Simulation summary

TiAgZn4 in P6/mmm by DFT (r2SCAN) -> unscreened plasma energy of the conduction electrons 4.94 eV, minimum Drude plasma frequency over polarization directions 4.46 eV, position of the lowest plasmon resonance 13.92 eV, fraction of incident sunlight absorbed by an opaque specimen 45 %, visible light transmittance of a 10 nm film 34 %, hyperbolic spectral bandwidth Δ(ħω) 0.00 eV
Ba6PdCu in P-31c by DFT (r2SCAN) -> volume 51.8 A^3/atom
Ba2TiSe5 in P21/c by r2SCAN+rVV10 shifted to the HSE06 gap -> calculated blueshift of the absorption onset from the bandgap 0.03 eV, energy at which direct absorption first reaches 10 per micrometre 2.40 eV, absorption coefficient at 589 nm from direct transitions 0.00 per μm, ideal solar cell efficiency for a 0.5 μm thick absorber with direct absorption only 15.6 %
LaRhAg2 in I4/mmm by DFT (r2SCAN) -> reflectivity at 450 nm 50 %, reflectivity at 550 nm 50 %, reflectivity at 633 nm 46 %, reflectivity at 650 nm 46 %